Simulation summary

Mg2Cd2ZnS5 (space group I-4m2) by GGA-PBEsol → B$_0$ 63 GPa
YSc$_2$InN$_4$ (space group Cmmm, No. 65) by PET-OMAD-S (machine-learned potential) → B$_0$ 185 GPa
CsLiCdTeSe (space group C2221) by PET-OMat-S (machine-learned potential) → B$_0$ 17 GPa
BaMgNa2V2O8 (space group P-3) by GGA-PBEsol → B$_0$ 74 GPa
La$_3$O$_4$I (space group P4/mmm, No. 123) by SG4 → B$_0$ 57 GPa
Rb$_3$AgF$_4$ (space group Immm, No. 71) by PET-MAD-S 1.6 (machine-learned potential) → B$_0$ 31 GPa
TiIrBi (space group F$\bar{4}$3m, No. 216) by WC → B$_0$ 151 GPa
IrRhHgGa (space group F-43m) by PET-OMAD-S (machine-learned potential) → B$_0$ 198 GPa